Crystal & Space group & Case & Functional & Remark & Result \\
\hline
third transition state in the aqueous cleavage of the Si-O bond of SiF3-OSi(OH)3 (a cluster model of SiO2) by acetic acid & - & 3 further explicit waters, etchant at 1 mol/L, associative path; at this point: Si-O breaks and H transfer & B3LYP-D4/C-PCM & - & d(Si–O) for the bond to the leaving group 2.996 Å; imaginary frequency magnitude 55 1/cm \\
wurtzite AlN & P63mc, no. 186 & Zn_Al–V_N, charge -1, spin 1/2, about Cs symmetry, nucleus: Al with 4 N at 1.87 to 1.90 Å, 5.9 Å from the atom with the most spin, mean of 2 alike & PBEsol on HSE06 geometries & - & ²⁷Al quadrupolar coupling constant 2.48 MHz; Voronoi atomic spin population ρ 0.008 electrons \\
amorphous HfO2 film with TiN(111) top and bottom electrodes and 5.2 × 10¹⁴ cm⁻² of extra oxygen & - & O atom (bonded to 1 Hf at 2.09 Å and 3 Ti at 2.12 to 2.19 Å; 1.3 Å outside the electrode's outer plane) in a stack & r2SCAN ΔSCF & atoms' shifts narrowly missed their lab check; one small model of the interface; the stack has a lower, rebuilt form; the shift's zero is unsure by a few tenths of an eV & EB − ⟨EB⟩ for O 1s (average taken in amorphous HfO2, 3–5.5 Å from the metal) -0.51 eV \\
5-layer stack of H-MoTe2 in AbA BcB AbA BcB AbA stacking & - & stacking sequence read from the bottom up, capital letters denote anions & optB86b-vdW & not checked against measurements; sensitive to the choice of valence shells & areal binding energy per interlayer interface 24.93 meV/Å^2 \\
GaN & P63mc & Na on Ga's site at the threading edge (a-type) dislocation, Burgers vector 1/3⟨11-20⟩, line along [0001], glide plane (1-100), core structure: 5/7 ring, one defect per 10.4 Å of line & DFT-r2SCAN & this method missed its lab check in Si & Eb to the dislocation (Eb > 0 attractive), EF − E_VBM = 1.14 eV 2.38 eV; Eb to the dislocation (Eb > 0 attractive), EF − E_VBM = 1.99 eV 1.80 eV \\
silylation channel of the gas-phase PtCl2(CO)2 + Si2Cl6 reaction leading to Pt(SiCl3)Cl(CO)2 + SiCl4 & - & - & PW6B95-D3(BJ)//ωB97X-D3(BJ) & not checked against measurements & enthalpy of reaction at 298 K -118.9 kJ mol⁻¹ \\
the second transition state in the aqueous oxidation of the Si-H bond of Si(OH)-H on an edge of a ten-atom cage cut from silicon and capped with H, as on a (100) face (a cluster model of silicon) by ClO⁻ & - & 3 further explicit waters, etchant at 1 mol/L, multistep oxidation; at this point: H-O forms, Si-H breaks and O-Cl breaks & ωB97M-V/SMD//B3LYP-D4 & - & Wiberg bond order (WBO) of the silicon–hydrogen bond to the leaving group 0.62; IAO atomic charge at the Si centre 0.94 e; q_IAO(leaving H) -0.13 e \\
amorphous In-Ga-Zn oxide (In:Ga:Zn = 2:1:1) & - & O atom (bonded to 2 In and 1 Ga; 3.60 Å from the defect) at an O vacancy holding one H (charge -1; as H on metal; the missing O was bonded to 1 In, 1 Ga and 1 Zn; nearest metals Ga at 1.5 Å, In at 1.8 Å, Zn at 2.1 Å, In at 3.6 Å and In at 3.6 Å) & DFT-r2SCAN & not checked against measurements; a learned potential made the glass; it may ionize in a larger cell; metals trap two of the electrons, and in HSE06 such forms are almost never as stable as charge +1; without the cell's charged background, about 0.2 eV higher per unit of positive charge; with the core hole its sign may differ & ΔEB(O 1s, initial state) with respect to the pristine-film O average 0.08 eV; initial-state O 1s core-level binding energy shift relative to the same atom in the defect-free structure -0.13 eV \\
amorphous In-Ga oxide (In:Ga = 2:1) & - & O atom (bonded to 4 In; 2.99 Å from the defect) at interstitial H (charge -1; as H on metal; nearest metals Ga at 1.6 Å, In at 2.1 Å, In at 2.6 Å, In at 3.2 Å and In at 3.5 Å) & DFT-r2SCAN & such values missed their lab check; a learned potential made the glass; usually not the lowest form at this charge & NQCC C_Q for ¹⁷O -2.19 MHz; asymmetry parameter η of the electric field gradient tensor 0.53 \\
non-crystalline In-Ga oxide of metal composition In:Ga = 1:5 & - & Ga atom (bonded to 5 O; 3.07 Å from the defect) at an O vacancy holding one H (charge -1; as H on metal; the missing O was bonded to 1 In and 2 Ga; nearest metals Ga at 1.7 Å, In at 1.9 Å, Ga at 2.1 Å, Ga at 3.1 Å and Ga at 3.6 Å) & DFT-r2SCAN & not checked against measurements; a learned potential made the glass; metals trap two of the electrons, and in HSE06 such forms are almost never as stable as charge +1; without the cell's charged background, about 0.2 eV higher per unit of positive charge; with the core hole its sign may differ & ΔEB(Ga 1s, initial state) with respect to the pristine-film Ga average 0.27 eV; initial-state Ga 1s core-level binding energy shift relative to the same atom in the defect-free structure 0.18 eV \\
an extra Pd atom in amorphous Si3N4 & - & Fermi level at mid-gap & r2SCAN+rVV10 on r2SCAN geometries & not checked against measurements; a learned potential made the glass; the guest binds to a flaw of the glass in some cells & minimum-energy charge state q 0.00 e \\
TiSi2 & Fddd & Co migration by the vacancy mechanism, starting from Co on Si's site and a vacancy of Si, whose lowest pair has Co moved to Ti's site, axes a < b < c & DFT-r2SCAN & - & net atomic charge of Co from Bader analysis, lowest-energy state -0.49 e; magnetic moment of Co in the lowest-energy state 0 Bohr magnetons; ground-state relaxation volume -6.3 Å3; shortest Co-Si distance in the lowest-energy state 2.35 Å; shortest Co-Ti distance in the lowest-energy state 2.52 Å \\
polar o-Hf0.5Zr0.5O2 with 3.12% of the cations replaced by Sr and 1.56% of the O sites left vacant as compensation & - & in-plane cell vectors of the polar phase's (111) plane scaled by -1% biaxial strain, own orientation of lowest energy, one special quasi-random Zr16Hf15SrO63 cell & DFT-r2SCAN & not checked against measurements & pseudocubic short-axis length 5.041 Å; intermediate pseudocubic lattice parameter 5.086 Å; longest pseudocubic lattice parameter 5.252 Å \\
amorphous Ga-Zn oxide (Ga:Zn = 2:1) & - & O atom (bonded to 2 Ga and 1 Zn at 1.83 to 2.02 Å), defect-free, quenched sample 6 & HSE06 on r2SCAN geometries & such values missed their lab check; a learned potential made the glass & NQCC C_Q for ¹⁷O 6.34 MHz \\
Si vacancy near the interface of pseudomorphic Si0.5Ge0.5 on Si(001) & - & Si0.5Ge0.5 side of interface 1, d = 2.1 Å, NN = 1 Ge + 3 Si & DFT-HSE06 & one site in one model & spin-only total magnetic moment of the supercell, charge state -2 0.00 Bohr magnetons; nearest Si–Si spacing across the vacancy for q = -2 2.62 Å \\
amorphous InGaZnO_x (In/Ga/Zn molar ratio 1/1/4) & - & Zn atom (bonded to 4 O; 3.56 Å from the defect) at an O vacancy with one H 2.9 Å away (charge -1; as H on metal; the missing O was bonded to 4 Zn; the metals nearest to the vacant site are Zn at 1.1 Å, Zn at 1.6 Å, Zn at 2.2 Å, Zn at 3.2 Å and Zn at 3.3 Å) & LAK on r2SCAN geometries & such values missed their lab check; a learned potential made the glass; metals trap two of the electrons, and in HSE06 such forms are almost never as stable as charge +1; includes a lasting rearrangement of the glass; the sign means little, as η is near 1 & ⁶⁷Zn quadrupolar coupling constant C_Q -13.4 MHz \\